Simulation summary

wurtzite AlN (P6_3mc), C–C defect pair (C(N)–C(N)), charge -1, spin 1/2, about Cs symmetry, nucleus: N with 4 Al at 1.88 to 1.92 Å, 3.08 Å from the atom with the most spin, mean of 2 alike | hybrid DFT (HSE06) | smallest-magnitude principal value of the ¹⁴N hyperfine tensor 2.43 MHz | ¹⁴N A-tensor eigenvalue of intermediate magnitude 2.47 MHz | largest-magnitude principal value of the ¹⁴N hyperfine tensor 6.28 MHz | core-polarization contribution to the ¹⁴N isotropic hyperfine coupling constant -1.15 MHz